Relaxed structures from a DFT study of interstitial O at the As core of the 30° Shockley partial in GaAs (F-43m)

They can include metastable forms and reference structures, such as a clean host or a free molecule. Learned potentials proposed many of the starting structures, and made any amorphous part.

The defect in the dipole's cell (As288Ga288O), relaxed in r2SCAN:
577
Lattice="21.4436 -19.6645 0.9696 20.3312 19.6645 -0.8532 0 0 16.0337" pbc="T T T"
As 12.497 9.406 -0.346
Ga 28.726 10.222 -0.296
As 17.204 6.132 -0.172
As 24.157 6.119 -0.15
Ga 26.463 6.934 -0.207
As 19.491 9.389 -0.162
As 26.43 9.385 -0.216
Ga 14.833 10.215 -0.223
Ga 21.806 10.196 -0.161
As 14.855 12.675 -0.201
Ga 24.103 13.453 -0.167
As 21.92 2.849 -0.062
Ga 17.266 3.682 -0.1
Ga 24.224 3.668 -0.092
Ga 19.524 6.937 -0.145
As 21.796 12.647 -0.131
Ga 17.186 13.486 -0.133
As 17.246 15.941 -0.051
As 24.107 15.9 -0.101
Ga 19.576 16.773 -0.031
As 19.725 -0.417 0.076
Ga 15.206 0.418 0.068
Ga 22.028 0.396 0.056
As 17.56 -3.683 0.218
Ga 19.866 -2.868 0.187
Ga 26.863 -2.862 0.247
As 12.952 -0.439 0.16
Ga 12.982 -2.904 0.289
As 29.294 -6.952 0.418
As 31.641 -3.591 0.401
Ga 10.73 -6.304 0.461
Ga 31.621 -6.074 0.506
As 10.755 -3.894 0.464
As 8.393 -7.009 0.577
Ga 6.073 -2.982 0.646
As 6.042 -0.528 0.657
Ga 33.997 -2.808 0.862
Ga 3.834 0.396 0.914
As 41.214 -0.428 1.086
Ga 38.927 0.411 1.153
As 4.139 2.828 1.179
Ga 6.509 3.454 1.177
As 34.159 -0.365 1.276
Ga 34.49 3.748 1.504
As 6.686 5.955 1.47
As 34.529 6.191 1.533
Ga 8.998 6.894 1.597
Ga 11.329 10.246 1.634
As 9.549 -0.595 1.709
As 11.411 2.848 1.749
As 32.192 2.994 1.674
As 13.703 6.143 1.743
Ga 29.912 6.996 1.668
As 29.895 9.436 1.686
Ga 13.742 3.686 1.826
As 27.627 6.133 1.788
Ga 16.032 6.95 1.818
As 16.009 9.407 1.794
As 22.966 9.387 1.84
Ga 18.334 10.214 1.841
Ga 25.276 10.199 1.797
As 25.263 12.651 1.821
As 18.442 2.858 1.925
As 25.387 2.853 1.915
Ga 20.754 3.67 1.93
Ga 27.684 3.676 1.851
As 20.688 6.122 1.868
Ga 23 6.934 1.855
As 18.341 12.669 1.873
Ga 20.66 13.483 1.886
Ga 23.018 16.761 1.944
As 30.042 -0.412 1.957
Ga 25.522 0.4 2.016
As 20.703 15.938 1.965
As 16.276 -0.41 2.124
As 23.222 -0.424 2.057
Ga 11.733 0.43 2.088
Ga 18.577 0.409 2.08
As 18.73 -16.79 2.208
Ga 21.043 -15.961 2.177
As 21.045 -3.688 2.199
Ga 16.407 -2.863 2.222
Ga 23.358 -2.876 2.202
As 21.108 -13.506 2.256
Ga 16.5 -12.668 2.312
Ga 23.429 -12.694 2.271
As 16.504 -10.217 2.334
As 23.455 -10.236 2.301
Ga 18.813 -9.405 2.295
As 18.79 -6.953 2.278
As 25.773 -6.973 2.32
Ga 14.156 -6.152 2.349
Ga 21.103 -6.14 2.266
As 14.113 -3.696 2.305
As 28.053 -3.685 2.294
Ga 30.373 -2.824 2.327
Ga 25.784 -9.433 2.353
Ga 28.095 -6.141 2.391
Ga 9.54 -2.987 2.377
Ga 32.168 0.654 2.376
O 7.376 2.237 2.413
As 30.448 -10.285 2.508
Ga 11.879 -9.439 2.461
As 11.863 -6.996 2.486
As 32.791 -6.941 2.545
Ga 7.342 0.307 2.499
Ga 7.233 -6.199 2.594
As 7.238 -3.752 2.626
Ga 35.134 -6.151 2.761
As 35.187 -3.693 2.843
Ga 37.543 -2.89 2.933
As 2.824 -0.438 2.961
Ga 0.544 0.415 3.02
As 37.785 -0.436 3.14
Ga 35.504 0.368 3.24
As 35.617 2.857 3.458
As 10.23 6.151 3.637
Ga 33.382 6.991 3.557
Ga 10.299 3.701 3.749
Ga 31.086 3.847 3.688
As 31.054 6.262 3.675
Ga 12.544 6.984 3.726
As 12.522 9.444 3.668
Ga 28.739 10.228 3.708
As 28.845 2.859 3.843
As 17.202 6.131 3.839
Ga 26.471 6.947 3.798
As 19.498 9.396 3.847
As 26.437 9.399 3.791
Ga 14.85 10.244 3.787
Ga 21.814 10.21 3.848
As 14.857 12.701 3.811
Ga 24.133 13.485 3.844
As 14.938 2.867 3.872
As 21.925 2.852 3.943
Ga 17.264 3.676 3.909
Ga 24.226 3.669 3.913
As 24.166 6.123 3.856
Ga 19.523 6.94 3.865
As 21.82 12.667 3.877
Ga 17.188 13.498 3.881
As 24.18 15.943 3.912
Ga 28.914 0.378 3.983
As 17.236 15.951 3.97
Ga 19.562 16.778 3.985
As 19.769 -0.418 4.073
As 26.629 -0.426 4.063
Ga 15.052 0.42 4.095
Ga 22.065 0.4 4.051
As 8.212 2.511 4.094
As 22.188 -16.789 4.176
Ga 17.579 -15.963 4.23
Ga 24.519 -15.96 4.199
As 17.578 -3.688 4.222
As 24.534 -3.699 4.23
Ga 19.88 -2.869 4.193
As 12.723 -0.422 4.194
As 17.642 -13.504 4.298
As 24.59 -13.507 4.278
Ga 19.952 -12.684 4.268
As 19.968 -10.228 4.296
Ga 15.351 -9.408 4.35
Ga 22.285 -9.415 4.298
As 15.328 -6.96 4.338
As 22.269 -6.96 4.279
Ga 24.591 -6.154 4.306
Ga 17.632 -6.14 4.283
Ga 12.932 -2.873 4.294
Ga 26.85 -2.87 4.262
Ga 26.931 -12.721 4.358
As 26.963 -10.251 4.365
As 13.052 -10.238 4.432
As 29.301 -6.939 4.422
As 31.659 -3.585 4.405
Ga 29.292 -9.413 4.48
Ga 10.669 -6.131 4.471
Ga 31.631 -6.067 4.51
As 10.626 -3.649 4.471
As 8.384 -6.987 4.584
Ga 6.156 -2.872 4.671
As 6.41 -0.397 4.723
Ga 34.039 -2.844 4.855
Ga 4.092 0.432 4.916
Ga 32.255 0.65 4.86
As 41.15 -0.422 5.117
Ga 38.863 0.417 5.195
As 4.301 2.894 5.202
As 34.379 -0.43 5.271
Ga 6.637 3.798 5.394
As 6.659 6.222 5.434
Ga 34.512 3.754 5.482
As 34.538 6.195 5.54
As 32.23 2.975 5.636
Ga 9.019 6.965 5.596
Ga 11.343 10.276 5.644
Ga 29.907 7.007 5.704
As 29.893 9.444 5.703
As 11.493 2.834 5.806
Ga 27.674 3.682 5.828
As 13.711 6.139 5.761
As 27.622 6.138 5.796
Ga 16.036 6.954 5.831
As 16.014 9.411 5.801
As 22.968 9.388 5.848
Ga 18.339 10.217 5.849
Ga 25.277 10.2 5.806
As 25.263 12.651 5.836
As 18.449 2.86 5.931
As 25.38 2.853 5.924
Ga 13.801 3.68 5.878
Ga 20.76 3.671 5.936
As 20.692 6.124 5.875
Ga 23.003 6.935 5.86
As 18.351 12.672 5.878
Ga 20.669 13.491 5.89
Ga 23.034 16.789 5.931
As 30.245 -0.352 5.951
As 20.72 15.947 5.963
As 16.303 -0.416 6.066
As 23.196 -0.427 6.083
Ga 18.597 0.41 6.05
Ga 25.485 0.399 6.053
As 18.717 -16.785 6.22
Ga 21.034 -15.956 6.188
As 21.042 -3.689 6.213
Ga 16.41 -2.868 6.212
Ga 23.354 -2.877 6.213
As 21.106 -13.501 6.265
Ga 16.507 -12.664 6.317
Ga 23.427 -12.679 6.282
As 16.506 -10.215 6.346
As 23.455 -10.224 6.307
Ga 18.815 -9.404 6.306
As 18.79 -6.952 6.291
As 25.781 -6.958 6.325
Ga 14.161 -6.155 6.341
Ga 21.102 -6.142 6.277
As 14.116 -3.702 6.278
As 28.077 -3.662 6.297
Ga 30.402 -2.784 6.324
Ga 11.652 0.413 6.274
Ga 11.878 -9.438 6.433
Ga 25.786 -9.42 6.357
As 11.864 -6.995 6.422
Ga 28.108 -6.123 6.397
As 30.465 -10.232 6.519
As 32.797 -6.918 6.558
Ga 7.228 -6.194 6.609
Ga 9.524 -2.988 6.597
As 7.221 -3.748 6.669
Ga 35.137 -6.137 6.783
As 35.177 -3.681 6.88
As 2.87 -0.406 6.89
Ga 7.374 0.479 6.873
Ga 37.527 -2.873 6.954
Ga 0.581 0.427 6.978
As 9.531 -0.589 7.218
As 37.704 -0.414 7.195
Ga 35.409 0.447 7.33
As 7.792 2.877 7.394
As 35.6 2.904 7.479
As 10.175 6.1 7.639
Ga 33.375 6.997 7.562
Ga 10.186 3.622 7.691
Ga 31.087 3.728 7.672
As 31.074 6.181 7.671
Ga 12.509 6.949 7.731
As 12.506 9.42 7.674
Ga 28.726 10.229 7.716
As 28.816 2.883 7.84
As 17.215 6.14 7.85
Ga 26.464 6.935 7.809
As 26.432 9.387 7.8
Ga 14.841 10.225 7.794
As 14.861 12.684 7.817
Ga 29 0.439 7.915
As 14.995 2.86 7.9
Ga 17.297 3.689 7.928
Ga 24.225 3.668 7.924
As 24.159 6.121 7.866
Ga 19.532 6.946 7.875
As 19.5 9.399 7.857
Ga 21.815 10.21 7.857
As 21.811 12.665 7.887
Ga 17.192 13.493 7.884
Ga 24.119 13.482 7.852
As 24.14 15.937 7.92
As 26.701 -0.413 8.039
As 21.922 2.848 7.955
As 17.252 15.948 7.966
Ga 19.582 16.781 7.986
As 19.727 -0.417 8.091
Ga 15.228 0.416 8.084
Ga 22.03 0.395 8.071
As 22.206 -16.779 8.168
Ga 17.579 -15.956 8.245
Ga 24.541 -15.949 8.173
As 17.561 -3.684 8.231
As 24.544 -3.69 8.236
Ga 19.868 -2.868 8.203
As 12.981 -0.449 8.162
As 17.641 -13.498 8.31
As 24.597 -13.493 8.282
Ga 19.953 -12.681 8.278
As 19.972 -10.225 8.306
Ga 22.289 -9.41 8.31
As 15.314 -6.955 8.347
As 22.275 -6.956 8.288
Ga 17.621 -6.137 8.293
Ga 24.597 -6.145 8.314
Ga 12.99 -2.91 8.3
Ga 26.863 -2.86 8.263
Ga 26.919 -12.655 8.391
As 13.031 -10.217 8.438
As 26.954 -10.203 8.393
Ga 15.34 -9.408 8.358
As 29.298 -6.925 8.435
As 31.643 -3.58 8.418
Ga 29.292 -9.395 8.493
Ga 10.731 -6.296 8.471
Ga 31.627 -6.059 8.524
As 10.756 -3.885 8.467
As 8.393 -6.999 8.587
Ga 6.101 -2.888 8.697
As 6.147 -0.412 8.8
Ga 33.999 -2.802 8.879
Ga 3.909 0.448 8.959
As 41.221 -0.42 9.1
Ga 38.932 0.416 9.169
As 4.228 2.89 9.221
As 34.156 -0.361 9.29
Ga 6.586 3.702 9.35
As 6.644 6.158 9.428
Ga 34.488 3.751 9.519
As 34.529 6.193 9.549
Ga 8.992 6.941 9.602
As 9.583 -0.61 9.746
As 11.451 2.816 9.745
As 32.19 2.997 9.689
Ga 29.913 6.995 9.681
As 29.896 9.434 9.695
Ga 11.335 10.261 9.65
Ga 13.766 3.682 9.847
As 13.704 6.137 9.76
As 27.627 6.132 9.804
Ga 16.031 6.951 9.837
As 16.009 9.406 9.811
Ga 25.277 10.201 9.813
As 25.267 12.652 9.836
As 25.387 2.852 9.932
Ga 27.684 3.676 9.868
As 20.692 6.123 9.887
Ga 23.002 6.936 9.872
As 22.969 9.388 9.857
Ga 18.334 10.215 9.858
As 18.343 12.671 9.89
Ga 20.662 13.487 9.902
As 30.04 -0.408 9.975
Ga 25.522 0.399 10.033
As 18.455 2.857 9.952
Ga 20.764 3.67 9.952
As 20.708 15.943 9.981
Ga 23.024 16.772 9.953
As 16.288 -0.415 10.143
As 23.222 -0.427 10.075
Ga 11.769 0.397 10.092
Ga 18.585 0.407 10.099
As 18.732 -16.786 10.221
Ga 21.046 -15.956 10.187
As 21.045 -3.688 10.217
Ga 16.412 -2.868 10.239
Ga 23.36 -2.879 10.221
As 21.109 -13.501 10.272
Ga 16.501 -12.665 10.328
Ga 23.429 -12.683 10.29
As 23.453 -10.227 10.32
Ga 18.814 -9.404 10.312
As 18.791 -6.952 10.295
As 25.769 -6.949 10.344
Ga 21.105 -6.141 10.284
As 14.118 -3.702 10.319
As 28.053 -3.676 10.313
Ga 30.374 -2.819 10.345
As 16.504 -10.215 10.351
Ga 25.772 -9.4 10.381
Ga 14.159 -6.156 10.364
Ga 28.096 -6.13 10.412
Ga 9.555 -3.001 10.397
Ga 32.166 0.658 10.393
As 30.456 -10.249 10.524
Ga 11.879 -9.439 10.474
As 11.864 -6.996 10.496
As 32.796 -6.929 10.563
Ga 7.237 -6.201 10.607
As 7.251 -3.757 10.645
Ga 7.487 0.416 10.702
Ga 35.137 -6.145 10.778
As 35.188 -3.688 10.86
Ga 37.542 -2.888 10.948
As 2.829 -0.427 10.962
Ga 0.545 0.42 11.036
As 37.781 -0.434 11.15
Ga 35.5 0.37 11.253
As 7.809 2.814 11.301
As 35.614 2.859 11.472
As 10.172 6.074 11.636
Ga 33.381 6.992 11.574
Ga 10.18 3.589 11.662
Ga 31.086 3.849 11.705
As 31.053 6.264 11.691
Ga 12.502 6.933 11.736
As 12.499 9.407 11.681
Ga 28.742 10.215 11.72
Ga 26.471 6.944 11.814
As 26.437 9.395 11.806
Ga 14.831 10.222 11.802
As 14.846 12.684 11.827
As 14.94 2.855 11.891
As 28.845 2.86 11.86
Ga 17.266 3.672 11.931
Ga 24.229 3.667 11.932
As 17.199 6.126 11.857
As 24.167 6.121 11.873
Ga 19.521 6.937 11.883
As 19.494 9.392 11.864
Ga 21.812 10.206 11.865
As 21.816 12.662 11.893
Ga 17.177 13.487 11.896
Ga 24.13 13.478 11.858
As 24.176 15.936 11.924
Ga 28.914 0.379 12.001
As 21.929 2.849 11.964
As 17.226 15.943 11.984
Ga 19.552 16.771 11.996
As 19.77 -0.42 12.095
As 26.628 -0.425 12.082
Ga 15.062 0.41 12.113
Ga 22.066 0.398 12.071
As 22.18 -16.784 12.186
Ga 17.574 -15.96 12.241
Ga 24.508 -15.955 12.196
As 17.578 -3.689 12.242
Ga 19.881 -2.871 12.212
As 12.736 -0.436 12.213
As 17.642 -13.502 12.315
As 24.587 -13.501 12.297
Ga 19.953 -12.682 12.286
As 19.968 -10.226 12.315
Ga 22.286 -9.414 12.321
As 22.269 -6.959 12.301
Ga 24.591 -6.154 12.339
Ga 17.632 -6.141 12.301
As 24.534 -3.699 12.254
Ga 12.942 -2.885 12.312
Ga 26.85 -2.869 12.283
Ga 26.917 -12.68 12.386
As 13.051 -10.236 12.448
As 26.955 -10.222 12.395
Ga 15.351 -9.408 12.367
As 15.327 -6.959 12.357
As 29.301 -6.933 12.442
As 31.659 -3.583 12.423
Ga 29.29 -9.405 12.5
Ga 10.674 -6.145 12.486
Ga 31.631 -6.065 12.529
As 10.638 -3.666 12.489
As 8.389 -7.004 12.592
Ga 6.165 -2.918 12.696
As 6.402 -0.455 12.756
Ga 34.039 -2.843 12.872
Ga 4.079 0.406 12.927
Ga 32.254 0.65 12.877
As 41.131 -0.429 13.118
Ga 38.849 0.416 13.206
As 4.242 2.861 13.211
As 34.379 -0.429 13.287
Ga 6.589 3.668 13.265
As 6.653 6.123 13.413
Ga 34.512 3.754 13.499
As 34.537 6.195 13.558
Ga 8.991 6.925 13.598
As 32.23 2.976 13.654
Ga 29.907 7.005 13.722
As 29.893 9.442 13.721
Ga 11.331 10.255 13.657
As 11.393 2.787 13.765
Ga 27.676 3.682 13.847
As 13.684 6.114 13.771
As 27.623 6.137 13.813
Ga 16.016 6.936 13.844
As 16 9.394 13.816
Ga 25.272 10.189 13.821
As 25.382 2.853 13.943
Ga 13.732 3.651 13.859
As 20.689 6.119 13.892
Ga 23.001 6.929 13.876
As 22.964 9.381 13.864
Ga 18.327 10.204 13.865
As 25.257 12.636 13.85
As 18.338 12.66 13.893
Ga 20.657 13.477 13.904
Ga 23.015 16.761 13.94
As 30.244 -0.353 13.969
As 18.445 2.856 13.951
Ga 20.757 3.667 13.955
As 20.701 15.932 13.976
As 16.298 -0.418 14.092
As 23.196 -0.426 14.104
Ga 18.593 0.407 14.071
Ga 25.485 0.399 14.073
As 18.705 -16.787 14.232
Ga 21.017 -15.955 14.195
As 21.041 -3.69 14.233
Ga 16.41 -2.87 14.233
Ga 23.353 -2.876 14.235
As 21.106 -13.501 14.283
Ga 16.506 -12.664 14.335
Ga 23.43 -12.683 14.303
As 23.456 -10.229 14.331
Ga 18.814 -9.404 14.325
As 18.788 -6.952 14.311
Ga 21.101 -6.142 14.298
As 14.115 -3.701 14.304
As 28.076 -3.666 14.318
Ga 30.401 -2.787 14.343
Ga 11.631 0.382 14.284
As 16.505 -10.215 14.365
Ga 25.791 -9.441 14.403
As 11.864 -6.998 14.443
As 25.784 -6.974 14.359
Ga 14.16 -6.155 14.362
Ga 28.106 -6.129 14.42
As 30.454 -10.263 14.528
Ga 11.879 -9.441 14.452
As 32.79 -6.935 14.573
Ga 7.232 -6.24 14.619
Ga 9.529 -3.03 14.615
As 7.232 -3.807 14.676
Ga 35.129 -6.147 14.798
As 35.172 -3.688 14.896
As 2.821 -0.437 14.878
Ga 7.359 0.4 14.86
Ga 37.522 -2.878 14.97
Ga 0.544 0.414 14.981
As 9.519 -0.638 15.226
As 37.701 -0.418 15.211
As 7.776 2.807 15.241
Ga 35.407 0.445 15.348
As 35.6 2.902 15.496
As 10.16 6.078 15.644
Ga 33.374 6.996 15.581
Ga 10.157 3.602 15.686
Ga 31.088 3.728 15.691
As 31.073 6.181 15.691
Ga 12.497 6.934 15.746
Ga 29.001 0.438 15.933
As 14.95 2.858 15.898
As 28.818 2.883 15.858
As 26.702 -0.414 16.057
As 22.166 -16.793 16.176
Ga 24.487 -15.97 16.175
Ga 17.578 -15.958 16.263
As 17.64 -13.5 16.327
As 24.596 -13.521 16.302
Ga 19.951 -12.684 16.296
As 19.971 -10.227 16.324
Ga 22.288 -9.414 16.329
As 22.275 -6.959 16.307
Ga 17.619 -6.137 16.312
Ga 24.597 -6.148 16.336
As 24.544 -3.692 16.255
Ga 26.959 -12.792 16.433
As 26.97 -10.301 16.422
Ga 15.339 -9.408 16.377
As 15.312 -6.955 16.368
As 13.03 -10.218 16.458
Ga 29.286 -9.43 16.512
